DFT results

Q: What does RPBE on r²SCAN geometries give for iridium diffusing by the vacancy mechanism in Ta2C (P-3m1) (substitutional on the Ta site, paired with V_Ta) (remark: not checked against measurements; activation energies built on it missed their lab check)?
A: The migration barrier (within the (001) plane) is 2.70 eV, the upper bound on the migration barrier (in all three dimensions) is 3.31 eV and the top of the highest hop in which the guest moves (above the lowest guest-vacancy pair) is 2.53 eV.

Q: What does PBEsol on rescaled r²SCAN geometries give for a self-supporting film (orientation (101), thickness 1.32 nm) of Pt2Si (I4/mmm) (atomic layers: 12, termination: Pt on Si (both surfaces), as-cut outer layer spacing: 0.82 Å)?
A: The density of states at the Fermi level is 0.342 states/(eV atom).

Task: estimate the PBEsol ΔSCF on r²SCAN geometries result for Cu(Si) in 4H-SiC (4H polytype, charge -3, on the Si site with 4 C at 1.89 to 1.90 Å, atom: C with 3 Si at 1.80 Å and 1 Cu at 2.04 Å, 2.0 Å from the defect) (remark: such values missed their lab check).
Answer: core-level C 1s binding-energy shift (relative to the same site in the perfect crystal) -2.27 eV and core-level C 1s binding-energy shift (relative to the mean over C's sites in the perfect crystal) -2.24 eV

Q: What does rev-vdW-DF2 give for the Sn_5 cluster on α-cristobalite SiO2(101) (2.4 OSiMe3/nm², 2.4 OH/nm²) (most stable structure located, not reacted with the substrate) (remark: the same calculation in r2SCAN+rVV10 missed its lab check; may include a change of the surface itself; includes a change of depth between the clusters)?
A: The energy to split into adsorbed clusters of 3 and 2 atoms is 3.67 eV.

Task: estimate the r²SCAN result for an O atom (bonded to 4 Zn; 3.84 Å from the defect) at interstitial H (charge -1; as H on metal; nearest metals In at 1.8 Å, Zn at 2.7 Å, In at 2.8 Å, Zn at 2.9 Å and Zn at 2.9 Å) in amorphous In-Zn oxide (In:Zn = 1:5) (remark: not checked against measurements; a learned potential made the glass; usually not the lowest form at this charge; includes a lasting rearrangement of the glass; without the cell's charged background, about 0.2 eV higher per unit of positive charge; with the core hole its sign may differ).
Answer: initial-state O 1s binding-energy shift (relative to its element's mean in the defect-free film) 0.16 eV and initial-state O 1s binding-energy shift (relative to the same atom without the defect) 0.06 eV

Q: What does r²SCAN give for copper diffusing by the vacancy mechanism in Ni2Si (Pnma) (substitutional on the Ni site, paired with a Ni vacancy, b < a < c setting)?
A: The Bader charge of Cu (at the transition state) is -0.17 e, the magnetic moment of Cu (at the transition state) is 0 μB, the relaxation volume (at the transition state) is 0.7 Å³, the shortest Cu-Si distance (at the transition state) is 2.19 Å and the shortest Cu-Ni distance (at the transition state) is 2.31 Å.

Task: estimate the transition-state theory on rev-vdW-DF2//r²SCAN+rVV10 result for the etch step F2(g) → F (on its neighbour Si) + F (on the site's own Si), with the surface's Si-Si and Si-Si (the named bond) parted, and Si-Cl formed (the first reaction of F2 near the Si-Si back bond of (*Si)2SiCl2; once the site has reacted with 1 Cl2) on Si(111) with one Cl on each top Si atom (A = 1.15 nm² per surface cell) (remark: r2SCAN+rVV10 missed its lab check on barriers; a structure isn't fully relaxed; an adsorbed atom starts beneath the surface; another bond may react more easily; includes the strain of a crowded layer).
Answer: log10 of the rate of crossing the barrier in s⁻¹ (from the gas at 1 Torr, per free site, 25 °C) -1.8, log10 of the rate of crossing the barrier in s⁻¹ (from the gas at 1 Torr, per free site, 250 °C) 0.5, log10 of the rate of crossing the barrier in s⁻¹ (from the gas at 1 Torr, per free site, 600 °C) 1.9 and log10 of the rate constant of crossing the barrier in s⁻¹ (from the adsorbed state, 25 °C) 5.6

Task: estimate the DD-PBE0 on HSE06 geometries result for La on Hf's site next to interstitial H in HfSiO4 (I41/amd) (charge +2, spin 1, about C1 symmetry, nucleus: Si with 4 O at 1.60 to 1.65 Å, 1.65 Å from the atom with the most spin) (remark: the defect's images may have set the spin's place; the isotropic part lacks core polarization).
Answer: isotropic ²⁹Si hyperfine coupling a 12.5 MHz and axial ²⁹Si hyperfine coupling b (A∥ = a + 2b) -0.48 MHz

Task: estimate the HSE06 + one-dimensional multiphonon theory result for Sb(La) in hexagonal La2O3 (P-3m1) (spin magnetic moments of 1 and 0 μB in charge states -1 and -2, respectively, metastable in charge state -2) (remark: one charge is never the lowest (negative U); such values missed their lab check badly, and real capture can be far faster).
Answer: direct multiphonon capture cross-section at 300 K (electron capture at charge -1) 4.2e-17 cm², direct multiphonon capture cross-section at 150 K (electron capture at charge -1) 1.9e-17 cm², direct multiphonon capture cross-section at 450 K (electron capture at charge -1) 5.5e-17 cm², direct multiphonon capture coefficient at 300 K (electron capture at charge -1) 4.9e-10 cm³/s and activation energy of the capture cross-section near 300 K (electron capture at charge -1) 0.02 eV

Task: estimate the rev-vdW-DF2 result for Si2Cl6 adsorbed on the Si-terminated (111) face of C54-type TiSi2 after preadsorption of 13.2 F atoms per nm² (lateral cell area: 1.36 nm²) (remark: the surface itself rearranges; the layer rearranges into a lower form than its reference; the layer has a lower arrangement that the search missed; the search may have missed a lower arrangement of the layer; may include a further rebuilding of the surface; the layer is metastable).
Answer: net Bader charge on the adsorbate 0.04 e, work function change on adsorption 0.05 eV and highest harmonic wavenumber of the adsorbate 585 cm-1

Task: estimate the r²SCAN+rVV10//rev-vdW-DF2 result for Al(N(CH3)2)2F/RuAl(110) (Al/Ru termination) (remark: the same calculation in rev-vdW-DF2 missed its lab check; the slab's lower magnetic state isn't used).
Answer: adsorption energy (negative if bound) -3.26 eV and formation energy (against Al(s), CH4(g), NH3(g), HF(g) and H2(g)) -0.81 eV

Q: What does HISS give for O vacancy with added F near the amorphous HfO2/amorphous Al2O3 interface (at a depth of 5.5 Å in amorphous HfO2 from interface 1) (remark: one site in one model; a lower structure may be missing; includes a wider rearrangement of the stack; not checked against measurements)?
A: The binding energy (positive if bound) relative to a free F atom (Fermi level at the VBM of amorphous HfO2) is 2.00 eV and the binding energy (positive if bound) relative to a free F atom (Fermi level at mid-gap of amorphous HfO2) is 5.18 eV.

Task: estimate the HSE06 ΔSCF on r²SCAN+rVV10 geometries result for a C atom (bonded to H and 2 C; one of 3 alike) of intact adsorbed pyridine on hydroxylated wurtzite ZnO(0001), with 5.6 bridging OH per nm² (coverage 0.92 per nm²) (remark: the slab has an unscreened polarization field; the slab's own field lowers the top's lines by roughly 0.2 eV against the substrate's; a bond of the surface opens; less sure, as electrons probably drifted into a level that the hole pulls down).
Answer: core-level C 1s binding energy (from the vacuum level of the adsorbate-free surface, calibrated to one measured line) 289.67 eV

Task: estimate the harmonic transition-state theory on RPBE//rev-vdW-DF2 result for dissociation of adsorbed Al(CH3O)I into adsorbed AlI and CH3O on the Al-terminated (110) surface of D0₂₃ ZrAl3.
Answer: log10 of the forward rate constant in s⁻¹ (200 °C) 4.1, log10 of the forward rate constant in s⁻¹ (300 °C) 5.6, log10 of the forward rate constant in s⁻¹ (400 °C) 6.5 and log10 of the backward rate constant in s⁻¹ (300 °C, per site at unit coverages) 7.9

Q: What does LAK on r²SCAN geometries give for an O atom (bonded to 4 Zn; 2.61 Å from the defect) at an O vacancy with one H 2.4 Å away (charge -1; as H on metal; the missing O was bonded to 1 In and 3 Zn; the metals nearest to the vacant site are In at 1.7 Å, Zn at 1.8 Å, Zn at 2.0 Å, Zn at 2.3 Å and In at 3.3 Å) in indium zinc oxide (amorphous, 1 In per 3 Zn) (remark: such values missed their lab check; a learned potential made the glass; it may ionize in a larger cell; metals trap two of the electrons, and in HSE06 such forms are almost never as stable as charge +1)?
A: The quadrupole coupling C_Q of ¹⁷O is -1.84 MHz.

Q: What does HSE06 give for N on O's site next to Sc on Zr's site in monoclinic ZrO2 (P21/c) (in its lowest form at each charge) (remark: the spin is unsure; the supercell may bias an open shell's anisotropy; not checked against measurements)?
A: The transition level above the valence band top at a hydrostatic volume change of -1.5% (+2/+1) is 1.851 eV, the transition level above the valence band top at a hydrostatic volume change of +1.5% (+2/+1) is 1.855 eV, the transition level above the valence band top at -2% biaxial strain in the (001) plane (+2/+1) is 1.915 eV, the transition level above the valence band top at +2% biaxial strain in the (001) plane (+2/+1) is 1.854 eV, the transition level above the valence band top at -1% strain under uniaxial stress along [100] (+2/+1) is 1.847 eV and the transition level above the valence band top at +1% strain under uniaxial stress along [100] (+2/+1) is 1.836 eV.

Q: What does optB88-vdW on rev-vdW-DF2 geometries give for an ordered monolayer of the sulfonic acid C8H18O3S (R-SO3H → RSO3* + ½ H2, R = octyl) on bare (110)-oriented tantalum surface (5.21 molecules/nm², 2 per cell) (remark: this kind of calculation missed its lab check; such changes were mostly too negative; noisy by about 0.05 eV)?
A: The change in work function on coating is -2.65 eV.

Task: estimate the LAK on r²SCAN geometries result for an O atom (bonded to 1 In and 2 Ga; 3.68 Å from the defect) at interstitial H (charge -1; as a hydroxyl; nearest metals Ga at 2.3 Å, Ga at 2.6 Å, In at 2.7 Å, Ga at 2.8 Å and Ga at 3.1 Å) in amorphous In-Ga oxide (In:Ga = 1:5) (remark: such values missed their lab check; a learned potential made the glass; metals trap two of the electrons, and in HSE06 such forms are almost never as stable as charge +1).
Answer: quadrupole coupling C_Q of ¹⁷O 4.57 MHz

Task: estimate the r²SCAN + T-matrix and Boltzmann transport result for Ni(B) in cubic BAs (F-43m) (charge state +1, free-carrier scattering neglected, defect concentration 1 × 10²⁰ cm⁻³) (remark: this method missed its lab check on dopants that give free carriers; rough, as its electronic state depends on the k-points).
Answer: reduction of the lattice thermal conductivity at 300 K 94 % and added thermal resistivity at 300 K 11 m K/kW

Task: estimate the PBEsol result for Hf(i) diffusion in alpha-BeO (path: the lowest for long-range travel within one plane, charge +2) (remark: a rival form or path lies close; not checked against measurements).
Answer: lowest principal value of the saddle's elastic dipole less the ground state's orientation average (positive if it expands the crystal) -2.1 eV, middle principal value of the saddle's elastic dipole less the ground state's orientation average (positive if it expands the crystal) -1.0 eV and highest principal value of the saddle's elastic dipole less the ground state's orientation average (positive if it expands the crystal) 18.7 eV

Task: estimate the rev-vdW-DF2 result for CF3CHCHC(CF3)O on the θ-CuAl2(101) surface terminated by Al and Cu (remark: this method missed its lab check on binding energies; the surface itself rearranges).
Answer: harmonic free energy of adsorption at 10 Pa (200 °C) -0.76 eV, harmonic free energy of adsorption at 10 Pa (300 °C) -0.45 eV and harmonic free energy of adsorption at 10 Pa (400 °C) -0.15 eV

Q: What does rev-vdW-DF2 give for Ta(CH3)2(NH)Cl2* → Ta(CH3)(NH)Cl2* + CH3* on TaN(10-11) (ε phase, N-term.) (remark: this method puts whole depositions too far uphill)?
A: The reaction energy (each species adsorbed separately) is -1.18 eV.

Task: estimate the DD-PBE0 on HSE06 geometries result for Ga(Si)-V(Si) in zincblende SiGe (an ordered alloy, charge 0, spin 1/2, about C1 symmetry, nucleus: Ge with 3 Si at 2.42 to 2.51 Å, 3.71 Å from the atom with the most spin).
Answer: net spin on the atom (in its Voronoi cell) 0.035 electrons

Task: estimate the rev-vdW-DF2 result for the band of the N-H stretch of weakly hydrogen-bonded NH bonded to two Si (one mode per cell) at the reacting site after the step N-H* + N-HfCl3* → (N)2HfCl2* + HCl (earlier: HfCl4 binds at N-H and loses Cl as HCl) on NH2/NH-terminated β-Si3N4(0001) (6.0 NH2 nm⁻², 6.0 NH nm⁻²) (A_cell = 1.5 nm²) (remark: not checked against measurements; the product may have lower forms).
Answer: infrared intensity (per cell, field normal to the surface) 17 km/mol